When an I atom (in H2ISi; bonded to Si, and to Si of the surface) of reacted SiH2I2 (split into H2ISi (on N and Si) and I (on Si)) on bare β-Si3N4(0001) (coverage 0.67 per nm²) is calculated with r²SCAN+rVV10 (remark: the surface is metastable, as it has a lower form; other products may be lower), the I–Si bond length is 2.52 Å, the interatomic distance of the I-Si bond (adsorbate to substrate) is 2.68 Å and the z − z(top heavy atom of the adsorbate-free surface) is 2.2 Å.